DFT results

Compound & Space group & measured & Functional & Result \\
\hline
CrO3 & Ama2 & optical gap 2.0 eV & HSE06 hybrid DFT & calculated least direct gap 3.49 eV; calculated band gap with spin-orbit coupling 3.41 eV \\
CaC$_8$O$_4$F$_4$·4H$_2$O & P2$_1$/m, monoclinic & - & r²SCAN+rVV10 & electrons per atom (filled shells, H 1s) 0.4; band centre from the valence band top (filled shells, H 1s) -7.22 eV; electrons per atom (filled shells, C 2p) 2.3; band centre from the valence band top (filled shells, C 2p) -5.62 eV; electrons per atom (filled shells, O 2p) 4.9; band centre from the valence band top (filled shells, O 2p) -3.55 eV \\